DFT results

When an O vacancy near the interface of amorphous La2O3 on amorphous HfO2 (4.5 Å into the amorphous La2O3 from interface 2, at a site bonded to 4 La) is calculated with r²SCAN (remark: one site in one model; the glass itself may hold the carrier; a lower electronic state wasn't relaxed; the same calculation in HSE06 missed its lab check), the transition level above valence band of amorphous La2O3 (+1/0) is 3.40 eV.

When oxygen vacancy near the a-La2O3/a-SiO2 interface (0.8 Å from interface 2 in a-La2O3, coordinated by 3 La and 1 Si) is calculated with HSE (remark: one site in one model; the defect moves or rebonds away from this site; not converged with the cell's size; this method missed its lab check), the transition level above valence band of amorphous La2O3 (+1/0) is 2.25 eV, the transition level below conduction band of amorphous La2O3 (+1/0) is 2.47 eV, the transition level above valence band of amorphous SiO2 (+1/0) is 4.41 eV and the transition level below conduction band of amorphous SiO2 (+1/0) is 3.07 eV.